Simulation summary

## acid hydrolysis of the Si-O bond in the silicon oxynitride cluster model SiF3-OSi(NH2)3 by aqueous H3O⁺, explicit solvation by 3 further H2O, 1 mol dm⁻³ etchant, by an associative mechanism
PBE0-D3(BJ)/SMD//B3LYP-D4 results
remark: this method missed its lab check
Gibbs free energy barrier at 25 °C (largest rise from the reactants or any preceding minimum): 34.5 kJ/mol
common logarithm of the transition-state theory (TST) rate per bond per second in 1 molar etchant at 25 °C: 6.7

## amorphous SiO2 with 4.1 OH/nm², tetrakis(dimethylamido)hafnium adsorbed on a full inhibitor layer of trimethoxy(phenyl)silane (bound by SiPh(OMe)3 + H* → SiC8H11O2* + CH4O; 2.1 per nm²), 1.45 nm² supercell
r2SCAN+rVV10 results
remark: one patch of a glass that a learned potential made; the slab has a lower form
shortest C–H distance between the molecule and an inhibitor (C in the molecule, H in the inhibitor): 2.75 Å
Δz of the precursor's Hf from the undisturbed layer's top heavy atom, positive above it: 1.3 Å
adsorbate net charge from Bader analysis: 0.01 e

## dissociative electron ionisation of an isolated SnCl4 molecule into SnCl3⁺, atomic chlorine and 2 outgoing electrons
PBE0-D3(BJ)//ωB97X-D3(BJ) results
remark: not checked against measurements
thermodynamic energy threshold E_thr at 0 K: 12.17 eV

## amorphous Al2O3 with 7.2 OH/nm², reaction O-H* + MoCp2H2 → O-MoH2(C5H5)* + CpH (MoCp2H2 = bis(cyclopentadienyl)dihydridomolybdenum) at a full inhibitor layer of bis(dimethylamino)dimethylsilane (bound by SiMe2(NMe2)2 + H* → SiC4H12N* + C2H7N; 1.8 per nm²), 1.11 nm² periodic slab, gas held at 10 Pa
transition-state theory on r2SCAN+rVV10 results
remark: not checked against measurements; one patch of a glass that a learned potential made; the slab has a lower form; with estimated vibrations
log10 of the net rate per site in s⁻¹ at 150 °C, for this reaction in the absence of competing ones: -23.9
log10 of the net rate per site in s⁻¹ at 250 °C, for this reaction in the absence of competing ones: -19.5
log10 of the net rate per site in s⁻¹ at 350 °C, for this reaction in the absence of competing ones: -16.5